Simulation summary

At the optB86b-vdW on r2SCAN geometries level, Ir solute in TaN in #187 (rich limits set by the pure elements or spontaneous vacancies, ignoring other compounds) (remark: the same calculation in r2SCAN missed its lab check; may not be converged with the cell's size; this route is in doubt) shows an activation energy for Ta-vacancy-mediated diffusion at equilibrium under Ta-rich conditions, referenced to the most stable site of 5.99 eV and an activation energy for Ta-vacancy-mediated diffusion at equilibrium under N-rich conditions, referenced to the most stable site of 3.32 eV.